Simulation summary

SnTb3N (Pm-3m) by r²SCAN → mean atomic volume 22.2 Å³ per atom
double perovskite BiLuSr2O6 by GGA-PBE → mean atomic volume 14.9 Å³ per atom